Calculated properties

compound; space group; case; method; remark; result
bare (0001) surface of α-Al₂O₃; -; "surface Al atom (bonded to 6 O; 0.7 Å below the adsorbate-free surface's top heavy atom) beside reacted SiMe2Cl2 (split into C2H6ClSi (on O) and Cl (on Al)), coverage = 0.73/nm2"; r²SCAN ΔSCF on r²SCAN+rVV10 geometries; "its lab check passed, but had no case like this; other products may be lower"; "ΔEB(Al 2p3/2) relative to the substrate line 0.05 eV; Al 2p3/2 initial-state shift vs. the substrate line -0.05 eV; final-state term of ΔEB(Al 2p3/2) relative to the substrate peak 0.10 eV"
interstitial Si near the interface of SiO2 on Si3N4; -; 2.3 Å into the amorphous Si3N4 from interface 1, bonded to 2 N at charge +2, bonded to 1 N + 3 Si at charge -2; HISS; "one site in one model; its rebonding leaves an atom further out short of a bond; not converged with the cell's size; the same calculation in HSE06 missed its lab check"; Et − Ev (+2/+1), a-Si₃N₄ 1.28 eV
2H-MoS₂ (P63/mmc) with 12.5% of the Mo atoms replaced by Ti (2.3×10²¹ cm⁻³); -; non-SOC calculation, bulk layered phase, ordered array of charge-neutral dopants, undoped lattice constants from r2SCAN+rVV10; LAK on r²SCAN+rVV10 geometries; "not checked against measurements; one dopant per cell can't show mixed charge states"; number of mobile holes per impurity atom 2
gaseous Cr(CO)4(NH3); -; name: amminetetracarbonylchromium; binary-encounter-Bethe (BEB) theory on G0W0 levels//ωB97X-D3(BJ); not checked against measurements; "electron collisional ionisation rate coefficient in a Maxwellian plasma with kT_e = 2 eV 1.1e-15 m³/s; electron collisional ionisation rate coefficient in a Maxwellian plasma with kT_e = 3 eV 5.5e-15 m³/s; electron collisional ionisation rate coefficient in a Maxwellian plasma with kT_e = 5 eV 2.8e-14 m³/s; electron collisional ionisation rate coefficient in a Maxwellian plasma with kT_e = 10 eV 1.3e-13 m³/s"
cyclo[CH(O)CH2CH2CHCHCH2CH2CH] adsorbed on Pt(111); -; -; r²SCAN+rVV10//rev-vdW-DF2; the same calculation in rev-vdW-DF2 missed its lab check; formation energy E_f with respect to gaseous H₂O, CH₄ and H₂ 7.82 eV
HCOO adsorbed on Ir(211) with a precoverage of 1.8 CH₂CHCH₂ nm⁻²; -; slab cell with a surface area of 1.09 nm²; rev-vdW-DF2; this method missed its lab check on clean surfaces; "formation energy E_f with respect to gaseous H₂O, CH₄ and H₂ 0.48 eV; coverage-induced change in adsorption energy from the clean surface (positive if weaker) 0.06 eV"
AlAs(110), otherwise clean; -; reaction CH3* + H* → CH4(g) (recombinative desorption) at two top atoms that face each other across a trough (Al-CH3 and As-H), A_cell = 1.36 nm²; RPBE//r²SCAN+rVV10; r2SCAN+rVV10 missed its lab check on barriers; "activation energy Ea 1.12 eV; reverse energy barrier from the product state before desorption 1.83 eV"
monoclinic HfO2; P21/c; Ti on Hf's site next to interstitial O, charge +1, spin 1/2, about C1 symmetry, nucleus: Hf with 8 O at 2.08 to 2.35 Å, 2.17 Å from the atom with the most spin; PBEsol on HSE06 geometries; -; atomic spin population (Voronoi partitioning) -0.009 electrons
wurtzite AlN; P63mc; Ca on Al's site next to Sc on Al's site, charge -1, atom: N with 2 Al at 1.82 Å, 1 Sc at 2.00 Å and 1 Ca at 2.20 Å, 2.0 Å from the defect; r²SCAN; -; "ground-state Bader charge of N -2.13 e; N Bader charge variation ΔQ with respect to the perfect lattice 0.27 e"
bimolecular gas-phase exchange PtCl₂(CO)₂ + Ga(CH₃)₃ → Pt(CH₃)Cl(CO)₂ + Ga(CH₃)₂Cl; -; -; transition-state theory with Eckart tunneling on r²SCAN-D4//ωB97X-D3(BJ); not checked against measurements; "log10 of the high-pressure-limit rate constant (cm³ molecule⁻¹ s⁻¹) at 100 °C -19.6; log10 of the high-pressure-limit rate constant (cm³ molecule⁻¹ s⁻¹) at 200 °C -18.7; log10 of the high-pressure-limit rate constant (cm³ molecule⁻¹ s⁻¹) at 300 °C -18.0; log10 of the high-pressure-limit rate constant (cm³ molecule⁻¹ s⁻¹) at 400 °C -17.6"
pristine (010) facet of Pnma NiSi (smallest lattice constant b); -; C atom (bonded to H and 2 C) of intact adsorbed Ru(EtCp)2, coverage = 0.44/nm2; r²SCAN+rVV10; "the thin slab distorts; the surface is metastable, as it has a lower form; partly dissociated, with a bond stretched by over 18%"; "bond length d(C-H) 1.08 Å; shortest C–C bond length 1.37 Å; longest C-C bond distance 1.43 Å; perpendicular height above the outermost heavy atom of the adsorbate-free substrate 3.1 Å"
an extra Au atom in amorphous Ti37Al27C36; -; relaxed from the largest voids, mean over sites; RPBE on r²SCAN geometries; "the same calculation in r2SCAN missed its lab check; a learned potential made the glass; an estimate, as the glass settled further at some sites; single hops understate the barrier to diffusion"; insertion energy at the transition state of the easiest hop, with respect to bulk Au 0.58 eV
non-crystalline In-Ga oxide of metal composition In:Ga = 1:2; -; "O atom (of a hydroxyl; neighbours Ga at 1.98 Å (which has 5 O), In at 2.16 Å (6 O), In at 2.51 Å (7 O); H at 1.002 Å; 1.0 Å from the defect) at interstitial H (charge +1; as a hydroxyl; nearest metals Ga at 2.3 Å, Ga at 2.4 Å, In at 2.5 Å, Ga at 3.0 Å and In at 3.0 Å)"; HSE06 ΔSCF on r²SCAN geometries; "a learned potential made the glass; without the cell's charged background, about 0.2 eV higher per unit of positive charge"; O 1s BE shift vs. mean O BE of the defect-free film 0.87 eV
gas-phase reaction Al(CH3CH(CH3)O)(CH3)2 + Si(OH)3(Si(OH)3) → Al(CH3CH(CH3)O)(Si(OH)3)(CH3) + Si(OH)3(CH3); -; "second reactant: a molecular model of an oxygen vacancy, which is an Si-Si bond; surface modeled: silica"; PBE0-D3(BJ)//ωB97X-D3(BJ); "not checked against measurements; another of the model's groups binds in the highest saddle, which may lie too low; a lower saddle may exist"; singlet TS enthalpy at 298 K with respect to the isolated reactants (step 1 of 2) -0.5 kJ/mol
Ge–O bond cleavage in Ge(OH)₃-OSiH₃, a cluster model of oxidized SiGe, via acidic hydrolysis with H₃O⁺ in aqueous solution; -; 1 explicit waters beyond the reactants, c(etchant) = 1 mol/L, associative; ωB97M-V/SMD//B3LYP-D4; "this method missed its lab check; with so few waters the barrier may be far off"; "free energy of activation ΔG_act (25 °C, max. rise from reactants or any prior minimum) 57.8 kJ/mol; log₁₀(k_TST/s⁻¹) per bond (25 °C, [etchant] = 1 M) 2.7; log10 k_Eyring (second order, per bond, k in L mol⁻¹ s⁻¹, dilute limit, 25 °C) 2.7"
bare InAs(110) surface; -; "etch step *InF2 + F2(g) → *InF2-F + F (on 1 As and 1 In) (F2 splitting its F-F bond; once the site has reacted with 2 F2), 1.57 nm² slab cell"; r²SCAN+rVV10; -; "zero-point energy contribution to the adsorption energy prior to reaction 0.02 eV; zero-point vibrational energy correction to the reaction energy, separated reactants to product 0.04 eV"
cobalt monosilicide (CoSi); P2₁3, No. 198; random distribution of interstitial nitrogen, defect-to-lattice-site ratio 6.2:100, initial spin moments aligned parallel; LDA on PBEsol geometries; -; N(EF) 0.33 states/(eV atom)
tantalum monoarsenide (TaAs); I4₁md, No. 109; freestanding 0.59-nm-thick (001)-oriented thin film, asymmetric slab of 4 atomic layers, ordered F adlayer (8.4 atoms/nm²) on the Ta-terminated top surface; r²SCAN; -; Fermi-level DOS normalized per conductor atom 0.502 states/(eV atom)
amorphous In-Ga-Zn oxide (In:Ga:Zn = 5:1:3); -; "O atom (bonded to 1 In, 1 Ga and 2 Zn; 2.78 Å from the defect) at an O vacancy holding two H (charge +2; as one H on metal and a hydroxyl; the missing O was bonded to 2 In, 1 Ga and 1 Zn; nearest metals In at 2.2 Å, Zn at 2.2 Å, In at 2.3 Å, Ga at 2.3 Å and In at 3.4 Å)"; HSE06 on r²SCAN geometries; "such values missed their lab check; a learned potential made the glass"; ¹⁷O NMR quadrupolar coupling parameter C_Q -2.23 MHz
subsurface Cl_i in TaSi₂(101̄2) (Si termination); -; Cl areal density 1.0 nm⁻², energetically preferred site between 2.15 and 4.3 Å deep; rev-vdW-DF2; metastable, as a structure with a displaced host atom lies over 1 eV lower; "Cl height above the topmost atoms of the clean surface -4.22 Å; shortest d(Cl–Si) 2.18 Å; shortest d(Cl–Ta) 2.27 Å; net Bader charge of Cl -1.06 e"
Si(110) with an overlayer of SiO₂; -; "Si atom (bonded to 3 Si at 2.35 to 2.39 Å and 1 As at 2.45 Å; bonded to the added As; 0.9 Å into the Si from the interface) at a Si dangling bond (backed by two O and one Si) with As in place of the Si (charge 0; 1.5 Å into the amorphous SiO2 from the interface) in a stack"; r²SCAN ΔSCF on HSE06 geometries; "atoms' shifts narrowly missed their lab check; one small model of the interface; the frozen core made Si's shifts 12% too large in test molecules"; Si 2p CLS vs. the average BE inside defect-free Si -0.08 eV
H at the coincidence boundary between Cu (111) and Mo (110); -; one impurity atom per 1.11 nm², near-coincidence match of 10:8 surface cells, in-plane rotation 5.3°, misfit accommodated by straining the molybdenum 0.3% and -1.7%; PBEsol; "not checked against measurements; an idealized interface, with no sites tried inside the Mo"; energy change on moving the solute from an interstitial site in bulk Cu to the most stable segregation site -0.39 eV
Cu(dmap)2 adsorbed on Al-terminated θ-CuAl2(001) precovered with 21.9 Cu per nm²; -; 1.83 nm² cell, dmap: 1-dimethylamino-2-propoxide; rev-vdW-DF2; "this method missed its lab check on clean surfaces; the surface itself rearranges; a bond is so stretched that an adsorbate may be little more than its pieces; the layer has a lower arrangement that the search missed; the layer is metastable; the clean surface was searched harder than the layer"; coverage-induced change in adsorption energy from the clean surface (positive if weaker) 0.65 eV
P42/nmc-phase HfO₂ whose cation sites are 6.25% In and whose O sites are 1.56% vacant, the vacancies compensating the dopant; -; εxx = εyy = 0% referred to the polar phase's (001) plane, this phase's own lowest-energy orientation, one SQS realization, Hf₃₀In₂O₆₃; r²SCAN+rVV10; "this method missed its lab check; the tetragonal cell is distorted, and is tetragonal only on average"; ΔE relative to the polar Pca2_1 film 53.7 meV per formula unit